formula  symmetry  theory  bulk modulus B [GPa]
PtRh$_2$YB  P4/mmm, No. 123  DFT (r2SCAN)  198